Calculations on Cs4SnS4 in P-43m with PBE yield a volume of 40.1 Å³ per atom.